| Formula | System | Theory | Remark | Energy change on moving the solute from a substitutional site in bulk Ru to the segregation site [eV] |
|---|---|---|---|---|
| silicon impurity at the (101̄2)[12̄10] symmetric tilt boundary in hexagonal close-packed ruthenium | solute replacing Ru at 1.3 Å from the GB plane, coverage of 1 atom per 0.69 nm² | r2SCAN | this method missed its lab check | -0.20 |